{"compound": "Y10In3Te3", "space_group": "P-62m", "system": "Br_Te, 1 in 6", "method": "DFT (r2SCAN)", "density of states within about 0.4 eV of the Fermi level [states/eV per atom]": 0.709}
{"compound": "Ru2IrSi3", "space_group": "P4/mmm", "method": "DFT (r2SCAN)", "density of states within about 0.4 eV of the Fermi level [states/eV per atom]": 0.526}
{"compound": "Nb2MoCN2", "space_group": "P3m1", "method": "HSEsol+SOC", "density of states within about 0.4 eV of the Fermi level [states/eV per atom]": 0.121}
{"compound": "Hf2Zr2C3", "space_group": "P-1", "system": "O_C (next to 3 Hf and 3 Zr), 1 in 12", "method": "AM05", "density of states within about 0.4 eV of the Fermi level [states/eV per atom]": 0.353}